DFT results

crystal & space group & measured & method & result \\
\hline
sillenite-type Bi$_{12}$GeO$_{20}$ & - & band gap 3.25 eV (photoconductivity) & HSE06 & theoretical E$_{gap}$ 3.71 eV \\
PbSeSnTe & R3m & - & HSE06+D3 & enthalpy of formation -0.44 eV/atom \\